| compound | method | remark | result |
|---|---|---|---|
| Cl_O in amorphous Ga-Zn oxide (Ga:Zn = 1:1) | DD-PBE0 | a learned potential made the glass; not checked against measurements; some of its traps are shallow in r2SCAN, and may ionise in a larger cell | site-to-site standard deviation of the +1/-1 thermodynamic transition level 0.21 eV |
| vacant O site in amorphous In–Zn oxide (In:Zn = 2:1) | DD-PBE0 | a learned potential made the glass; not checked against measurements; some of its traps are shallow in r2SCAN, and may ionise in a larger cell; leaves out sites that trap nothing; at some sites another trap is over 1 eV lower | site-to-site standard deviation of the +2/0 thermodynamic transition level 0.30 eV; σ[ε(+2/0)] over sites, any downhill hops included for each charge state 0.28 eV |
| interstitial hydrogen in amorphous indium hafnium oxide (In:Hf = 5:1) | DD-PBE0 | a learned potential made the glass; not checked against measurements; some of its traps are shallow in r2SCAN, and may ionise in a larger cell | site-to-site standard deviation of the +1/-1 thermodynamic transition level 0.25 eV; σ[ε(+1/-1)] over sites, any downhill hops included for each charge state 0.23 eV |